PBEsol predicts that MoTiS4 (Cmmm) (with the lattice vectors of MoZrS4) has a density of states within about 0.2 eV of the Fermi level of 0.778 states/eV per atom.

r²SCAN+rVV10 gives SbZn3 (Pm-3m) (with the lattice vectors of TiZn3) a density of states within about 0.2 eV of the Fermi level of 0.283 states/eV per atom.

rSCAN predicts that Pd2GeSi (Pmc2_1) has a density of states within about 0.2 eV of the Fermi level of 0.268 states/eV per atom.

PBE+D3(BJ) predicts that TiS2 (P-3m1) has a density of states within about 0.2 eV of the Fermi level of 0.179 states/eV per atom and a mean Fermi velocity of 3.346 10⁵ m/s.

PBE gives Li2HgSn (F-43m) (remark: doubtful) a density of states within about 0.2 eV of the Fermi level of 0.120 states/eV per atom.

LDA predicts that AlB2-type YB2 (P6/mmm) (uniaxial [11-20] strain of -2%) has a density of states within about 0.2 eV of the Fermi level of 0.343 states/eV per atom and a mean Fermi velocity of 5.915 10⁵ m/s.

PBE predicts that CoPtPdNi (Pmmm) has a density of states within about 0.2 eV of the Fermi level of 1.334 states/eV per atom, a mean Fermi velocity of 2.810 10⁵ m/s, a spin polarisation near the Fermi level of -68.63 % and a largest spin moment on one atom of 1.937 μB.

PW91 predicts that CoNiAl2 (Cmmm) (+0.5% biaxial strain parallel to (001)) has a density of states within about 0.2 eV of the Fermi level of 0.605 states/eV per atom.

LDA predicts that SbNbO4 (P4/mmm) (remark: doubtful) has a density of states within about 0.2 eV of the Fermi level of 0.294 states/eV per atom.

LDA predicts that Au5Sn (R32) (-1.5% uniaxial strain along [1-100]) has a density of states within about 0.2 eV of the Fermi level of 0.255 states/eV per atom, an energy relative to the unstrained cell of 1.132 meV/atom and a uniaxial stress, positive in tension of -1.635 GPa.

r²SCAN+SOC predicts that HfW2N3 (I4/mmm) (remark: doubtful) has a density of states within about 0.2 eV of the Fermi level of 0.493 states/eV per atom.

PBEsol gives TaPbCSn (Pmm2) (under 10 GPa) a density of states within about 0.2 eV of the Fermi level of 0.585 states/eV per atom and a mean Fermi velocity of 4.342 10⁵ m/s.